First-principles data

formula & case & method & remark & quadrupole coupling C_Q of ¹⁷O [MHz] \\
\hline
amorphous InGaZnO4 cooled from the melt at 3 K/ps & O atom (bonded to 1 In, 1 Ga and 1 Zn; 3.44 Å from the defect) at interstitial H (charge +1; as a hydroxyl; nearest metals Zn at 2.4 Å, Zn at 2.5 Å, In at 2.6 Å, Ga at 2.9 Å and In at 3.0 Å) & HSE06 on r2SCAN geometries & such values missed their lab check; a learned potential made the glass; includes a lasting rearrangement of the glass & 4.28 \\